Simulation summary

orthorhombic NbTaCN [Pmn2<sub>1</sub>, No. 31]; SevenNet-l3i5 (machine-learned potential); volume: 11.4 Å³/atom
orthorhombic Zr<sub>2</sub>AlKO<sub>6</sub> [Amm2, No. 38]; PBEsol (remark: doubtful); hole mass (harmonic mean over directions): 2.424 m_e
rock-salt YSb [Fm-3m], at 6 GPa; PBEsol; density of states within about 0.2 eV of the Fermi level: 0.150 states/eV per atom; melting point: 2301 K; mean Fermi velocity: 8.070 10⁵ m/s; vs measured: YSb (cubic, Fm-3m) at ambient pressure: melting point = 2310 °C
Sr2HfTiO6 [P4mm]; SevenNet-l3i5 (machine-learned potential) (remark: without LO-TO splitting); top optical phonon: 753 cm-1